Within HISS, Pb6Se5Te(010) (No. 12) (19.6 Å thick) is found to have a calculated smallest direct gap of 0.848 eV.